Calculated properties

| formula | case | theory | remark | net Ru growth per cycle (100 °C) [atoms/nm²] | net Ru growth per cycle (200 °C) [atoms/nm²] | net Ru growth per cycle (300 °C) [atoms/nm²] | net Ru growth per cycle (400 °C) [atoms/nm²] |
|---|---|---|---|---|---|---|---|
| thermal ALD of ruthenium on Ru(0001) with Ru(PF3)5 as the precursor, followed by O2 and then CH3OH | doses: 10 Pa for 2 s then 100 Pa for 10 s then 100 Pa for 10 s, with 5 s purges | a mean-field microkinetic model on optB88-vdW//rev-vdW-DF2 (worse than guessing on published processes) | this model missed its lab check; no growth of Ru; that may be false, as this functional puts deposition too far uphill | 0.00 | 0.00 | 0.00 | 0.00 |